{"compound": "CoZr2Si2", "space_group": "C2/m, No. 12", "system": "under uniaxial strain of -3% in the [100] direction", "method": "rev-vdW-DF2", "density of states within about 0.2 eV of the Fermi energy [states/eV per atom]": 0.683}
{"compound": "Co3Al2Ge2", "space_group": "Immm", "system": "on the lattice of Co3Ga2Ge2", "method": "HLE17", "density of states within about 0.2 eV of the Fermi energy [states/eV per atom]": 0.529}
{"compound": "AgAu3Ti2", "space_group": "P4mm, No. 99", "system": "in the unit cell of Sc2Au3Ag", "method": "PBEsol", "density of states within about 0.2 eV of the Fermi energy [states/eV per atom]": 0.661, "spin polarization near EF [%]": 37.48, "maximum atom-resolved spin moment [μ_B]": 0.387, "free-carrier plasma energy averaged over all directions [eV]": 2.365, "free-carrier plasma energy in the ab plane [eV]": 2.628, "ωp ∥ c [eV]": 1.722}
{"compound": "L12 Pd3Pt", "space_group": "Pm-3m, No. 221", "system": "-3% biaxial (001) strain at constant perpendicular cell length", "method": "optB86b-vdW", "density of states within about 0.2 eV of the Fermi energy [states/eV per atom]": 1.761, "ΔE vs. the undeformed cell [meV atom⁻¹]": 41.59, "average in-plane stress (σxx + σyy)/2 (tensile > 0) [GPa]": -16.11}
{"compound": "La4O", "space_group": "Pm-3m, No. 221", "method": "HISS", "density of states within about 0.2 eV of the Fermi energy [states/eV per atom]": 1.006}
{"compound": "Ag2KSb", "space_group": "Fm-3m, No. 225", "method": "LDA", "density of states within about 0.2 eV of the Fermi energy [states/eV per atom]": 0.168, "average Fermi velocity [10⁵ m/s]": 7.095}
{"compound": "WMoC2", "space_group": "Pmm2", "method": "WC", "density of states within about 0.2 eV of the Fermi energy [states/eV per atom]": 0.190, "average Fermi velocity [10⁵ m/s]": 5.006}
{"compound": "Cu3Zn2Al", "space_group": "Cmmm", "method": "LDA", "density of states within about 0.2 eV of the Fermi energy [states/eV per atom]": 0.201}
{"compound": "ordered ScTe0.5Se0.5", "space_group": "P-6m2, No. 187", "method": "PBEsol+SOC", "density of states within about 0.2 eV of the Fermi energy [states/eV per atom]": 0.735, "average Fermi velocity [10⁵ m/s]": 2.795}
{"compound": "ScPo (scandium polonide)", "space_group": "P63/mmc, No. 194", "method": "SCAN", "density of states within about 0.2 eV of the Fermi energy [states/eV per atom]": 0.802}
{"compound": "ZrHfCS", "space_group": "P63mc, No. 186", "method": "r2SCAN", "density of states within about 0.2 eV of the Fermi energy [states/eV per atom]": 0.197}
{"compound": "Cu4CsS3", "space_group": "P4/mmm, No. 123", "method": "PBEsol", "remark": "doubtful: the average over energy may be far from the value at the Fermi level itself, and can even change the other way", "density of states within about 0.2 eV of the Fermi energy [states/eV per atom]": 0.506}
{"compound": "NbTa2CN2", "space_group": "Pm, No. 6", "system": "[100], [010] shear strain component = +4.5%", "method": "LDA", "density of states within about 0.2 eV of the Fermi energy [states/eV per atom]": 0.231}
{"compound": "NiLaGe", "space_group": "P4/nmm, No. 129", "system": "in the unit cell of LaRuGe", "method": "HSE06", "density of states within about 0.2 eV of the Fermi energy [states/eV per atom]": 0.549}
{"compound": "AlGaAgNi", "space_group": "F-43m, No. 216", "system": "in the unit cell of NiCuGaAl", "method": "r2SCAN", "density of states within about 0.2 eV of the Fermi energy [states/eV per atom]": 0.206, "average Fermi velocity [10⁵ m/s]": 11.66, "maximum atom-resolved spin moment [μ_B]": 0.000, "free-carrier plasma energy averaged over all directions [eV]": 7.771, "ρ0λ averaged over transport directions [10⁻¹⁶ Ω m²]": 9.528}
{"compound": "TiAl", "space_group": "P4/mmm", "method": "LDA", "density of states within about 0.2 eV of the Fermi energy [states/eV per atom]": 0.946}